Computed values

- β1-NiZn, neutral Zn-on-Ni antisite, supercell of 32 atoms, under zinc-rich conditions: PBEsol E_f 0.1 eV
- A15 InNb3, neutral B interstitial, supercell of 32 atoms, under indium-rich conditions: PBEsol E_f 1.2 eV
- manganese monosulfide (R-3m), neutral missing S atom, supercell of 28 atoms, under manganese-rich conditions: PW91 (remark: doubtful: it includes the strain energy of another functional's geometry) E_f 1.7 eV
- nickel sulphide (P-3m1), neutral Ni interstitial, supercell of 36 atoms, under nickel-rich conditions: MACE-MPA-0 (machine-learned potential) E_f 0.6 eV